PBEsol+D3(BJ) predicts that the (11-20) surface of GaBAs2 (space group P3m1) (11.0 Å film) has an E_vac − E_CBM of 4.14 eV.

HISS predicts that the (100) surface of RbCuCl3 (space group I4/mmm) (13.6 Å film) has an E_vac − E_CBM of 6.50 eV.

TASK gives a 2D slab of Sn2PtS6 (space group R-3) (2-layer) an E_vac − E_CBM of 4.45 eV.

vdW-DF-cx predicts that the (110) surface of HfTiSe4 (space group Imma) (10.3 Å film) has an E_vac − E_CBM of 5.17 eV.

r2SCAN+rVV10 predicts that a (001)-oriented surface of Ni2PtF8 (space group C2/m) (4.2 Å slab) (remark: not the ground state) has an E_vac − E_CBM of 5.58 eV.

PBEsol+D3(BJ) predicts that a (100)-oriented surface of LiSrBi (space group P4/nmm) (12.0 Å slab) has an E_vac − E_CBM of 3.20 eV.

WC predicts that a (001)-oriented surface of ordered In0.5Ga0.5AlO3 (space group C2/c) (5.2 Å slab) has an E_vac − E_CBM of 5.30 eV.

r2SCAN+D3(BJ) predicts that a 2D slab of ordered Hf0.25Zr0.75Se2 (space group R-3m) (2-layer) has an E_vac − E_CBM of 5.22 eV.